Computed values

crystal, case, theory, remark, result
amorphous InGaZnO4, O atom (of those within 4 Å) whose 1s level changes most at an O vacancy holding one H (charge +1), r2SCAN ΔSCF, "not checked against measurements; a learned potential made the glass; without the cell's charged background, about 0.2 eV higher per unit of positive charge; some sites aren't minima in HSE06; some sites include a lasting rearrangement of the glass", average O 1s binding energy of the 3 sites bonded to 1 In and 3 Zn minus the average for O in the defect-free film 0.12 eV
non-crystalline SiO2 carrying 4.1 OH per nm² of surface, "O atom (in a molecule with no bond to the surface; bonded to C and Si) of intact adsorbed SiPh(OMe)3, surface coverage 0.69 nm⁻²", PBEsol ΔSCF on r2SCAN+rVV10 geometries, "not checked against measurements; one small patch, and a learned potential made the glass; the surface is metastable, as it has a lower form", core-level O 1s binding-energy shift (relative to O bonded to C and Si in gaseous SiPh(OMe)3) 0.13 eV